Calculated properties

## H/β-Si3N4(0001) (reconstructed, no other adsorbates, H coverage 9.3 nm⁻²), reaction 1/2 H2(g) → H(surface), lateral cell area of 1.50 nm²
RPBE//r²SCAN+rVV10 results
remark: not checked against measurements; a rebuilt layer, which a real surface needn't reach; its edge-sharing tetrahedra may be unusually reactive
mean reaction energy (from zero up to this coverage): -1.03 eV
mean reaction energy (from 5.3 per nm² up to this coverage): -0.91 eV

## Ge(100)-(2×1) with singly H-capped dimer atoms and 6.3 O/nm² adsorbed, reaction H2O(g) → O(surface) + H2(g), lateral cell area of 1.28 nm²
r²SCAN+rVV10 results
remark: this method missed its lab check on metals; a rebuilt layer, which a real surface needn't reach
mean reaction energy (from zero up to this coverage): -0.22 eV

## bare Ru(10-10) following fluorine adsorption, 17.4 × 10¹⁴ cm⁻² F added, reaction F(g) → F(surface), lateral cell area of 0.92 nm²
rev-vdW-DF2//r²SCAN+rVV10 results
remark: r2SCAN+rVV10 missed its lab check; a rebuilt layer, which a real surface needn't reach; its electronic state is in doubt; r2SCAN+rVV10's magnetism here may be an artefact
mean reaction energy (from zero up to this coverage): -3.93 eV

## α-quartz SiO2(10-10) with 7.6 vicinal silanols per nm², after adsorbing 1.5 HF per nm², reaction HF(g) → HF(surface, split or whole), 1.31 nm² cell
r²SCAN+rVV10 results
remark: not checked against measurements
mean reaction energy (from zero up to this coverage): -0.84 eV
mean reaction energy (from 0.8 per nm² up to this coverage): -0.83 eV